Computed values

Formula & Symmetry & System & Theory & Remark & Highest zone-center phonon [cm-1] \\
\hline
Ge3 Si1 & C2/m, No. 12 & ε_biax = -1.6% in the (100) plane & PBEsol & without LO-TO splitting & 470 \\
Rb5Sr2As3 & I4/mmm & - & MACE-MPA-0 (machine-learned potential) & without LO-TO splitting & 125 \\